Calculated properties

1. La2SbI2 (R-3m, rhombohedral): r2SCAN+rVV10 B_0 24 GPa
2. Sr2LaO3 (Immm): r2SCAN meta-GGA shear elastic modulus 60 GPa, Young's modulus of elasticity 152 GPa
3. ZnTe (P6422, hexagonal), interstitial H: r2SCAN+rVV10, against HSE06's band edges deepest defect transition level, from the nearer of the VBM and CBM 0.58 eV, position of the defect's donor level below E_CBM 0.58 eV, acceptor ionisation energy (E_A − E_V) 0.85 eV, ΔE_form(H_i, q = +1) at the VBM 1.27 eV
4. C40 TaSi2(10-12) surface (P6222, hexagonal): r2SCAN meta-GGA surface energy σ 2.27 J m⁻²
5. Al2Si2O7 (C2/c, monoclinic): the study of doping limits (r2SCAN, against HSE06's band edges) n-type dopability limit below the conduction-band minimum (CBM) 1.58 eV, VBM-referenced Fermi energy at the hole-doping limit 1.21 eV
6. Zn3Ni4Si(110) surface (Im-3m, cubic): r2SCAN meta-GGA r²SCAN adsorption energy E_ads of molecularly adsorbed H2 -0.19 eV
7. Ba(AsF6)2 (P-4m2): HSE06+D3 calculated bandgap energy 8.29 eV
8. MoNb15In16O48 (P1, triclinic): HSE06 hybrid DFT calculated bandgap energy 0.59 eV
9. NaAsS2 (P21/c), (110) surface: r2SCAN meta-GGA surface energy σ 0.18 J m⁻²
10. WIn7Mg16Cu8Se32 (P1, triclinic): r2SCAN+rVV10 (remark: the magnetic order is undecided) largest atomic magnetic moment 1.53 Bohr magnetons, net magnetization 0.00 T, spin polarization ratio at the Fermi energy (absolute value) 0.00 %, E(lowest non-FM order) − E(FM) -1 meV per magnetic atom
11. V16InBi15O64 (I-4m2, tetragonal): HSE06 hybrid DFT calculated bandgap energy 3.72 eV
12. Mn5GeSi2 (Cmcm), (001) surface: r2SCAN+rVV10 surface energy σ 1.82 J m⁻²
13. AlCo2Si2(11-20) surface (P-3m1, trigonal): r2SCAN meta-GGA (remark: on (11−20), nearest to Co) dissociative adsorption barrier of gas-phase H2 (r2SCAN) 0.044 eV, r2SCAN transition-state energy for H2 dissociation 0.04 eV
14. Sr16Ge7RuO32 (P1, triclinic): r2SCANh calculated bandgap energy 2.45 eV
15. CdAs2 (I4122): r2SCAN+rVV10 elongation of the Wulff shape 1.15, equilibrium morphology flatness 1, area-weighted mean surface energy from the Wulff construction 0.674 J m⁻², nanoparticle formation energy (size 5 nm) 0.000 eV/atom, ECS sphericity 0.95
16. InRhY (P-62m, hexagonal): r2SCAN meta-GGA ΔE_f -0.83 eV/atom
17. Ga2Co3Zr (P-3m1, trigonal): r2SCAN meta-GGA largest atomic magnetic moment 1.21 Bohr magnetons, net magnetization 0.00 T, spin polarization ratio at the Fermi energy (absolute value) 0.00 %, E(lowest non-FM order) − E(FM) -41 meV per magnetic atom
18. beta-TaON, gap: G0W0, wavelength: 589, thickness: 500: r2SCAN with independent particles and G0W0's gap, where absorption reaches 1 per μm (remark: by direct transitions alone, 0.30 eV above the indirect gap) optical absorption edge taken at α = 1 μm⁻¹ 3.34 eV
19. SnPd2BaSb(100) surface (P21/m, monoclinic), slab: large: RPBE DFT-RPBE adsorption energy E_ads of S -1.43 eV
20. LaAsTe (Pnma, orthorhombic), interstitial F: the study of a defect (r2SCAN, against HSE06's band edges) defect formation energy E_f (E_F at midgap, most favorable chemical potentials) 1.96 eV, ΔE_f of the interstitial (E_F at mid-gap, μ of the pure element) -2.73 eV
21. RaB2O4 (Pbcn, orthorhombic): HSE06 hybrid DFT calculated E_g (direct) 6.00 eV
22. FeKP (P4/nmm, tetragonal): r2SCAN+rVV10 calculated bandgap energy 0.00 eV
23. AlGa8Be15Cu8Te32 (P-4, tetragonal): HSEsol calculated bandgap energy 0.00 eV
24. Ga2SnO4 (Ama2): r2SCAN meta-GGA shear elastic modulus 24 GPa, Young's modulus of elasticity 64 GPa